DFT results

| compound | space group | system | method | remark | nearest-neighbor distance averaged over all atoms [Å] | minimum nearest-neighbour distance [Å] |
|---|---|---|---|---|---|---|
| trigonal Te | P3121 | (0001) surface, 5.9 Å film | GGA-PBE | doubtful | 3.090 | 3.090 |